r2SCAN on a learned potential's paths gives migration of the N vacancy in tetragonal MgGa$_2$SnN$_4$ (I$\bar{4}$2m, #121) (ion charge: -3, path: the easiest that leads in all three directions) a migration barrier E$_m$ for 3D percolation of 2.57 eV. r2SCAN on a learned potential's paths predicts that migration of the Li vacancy in orthorhombic RbLiMo$_3$O$_{10}$ (Pnma, #62) (ion charge: 1, path: the easiest that leads in all three directions) has a migration barrier E$_m$ for 3D percolation of 1.36 eV.